optB88-vdW//rev-vdW-DF2 predicts that CCC adsorbed on Ru(0001) (remark: the same calculation in rev-vdW-DF2 missed its lab check) has a formation energy relative to CH4(g) and H2(g) of 4.45 eV.